DFT results

## an As vacancy near the interface of Al2O3 on In0.5Ga0.5As(110), 0.6 Å into the In0.5Ga0.5As from interface 1, the upper (110) face of In0.5Ga0.5As against Al2O3, at a site bonded to 1 Al + 2 Ga + 1 In
r2SCAN meta-GGA results
remark: one site in one model; shallow levels aren't counted; includes a wider rearrangement of the stack
lowest-energy charge state with the Fermi level at the In0.5Ga0.5As valence band edge: 1 e
charge state with the lowest formation energy for EF at the CBM of In0.5Ga0.5As: -1 e

## Ga_As near the interface of pseudomorphic In0.5Ga0.5As on InP(001), 6.7 Å into the In0.5Ga0.5As from interface 1, at a site bonded to 2 Ga + 2 In
HISS results
remark: one site in one model; shallow levels aren't counted
lowest-energy charge state with the Fermi level at the In0.5Ga0.5As valence band edge: 0.00 e
charge state with the lowest formation energy for EF at the CBM of In0.5Ga0.5As: -1 e